Compound; Space group; Case; Functional; Volume strain ε_V [%]
GeSi5; P3m1; at 3 GPa; PBEsol; -3.070
MoReTe4; P-6m2; at 2 GPa; rev-vdW-DF2; -5.165
Pb3Ge2Se5; R-3m; at 1 GPa; PBEsol; -1.647
WReSe4; P-6m2; at 3 GPa; PBE+D3(BJ); -5.161